Simulation summary

crystal & symmetry & theory & average plasma frequency [eV] \\
\hline
Pt2 Sc5 & C2/c, No. 15 & r2SCAN, from the Fermi surface & 1.81 \\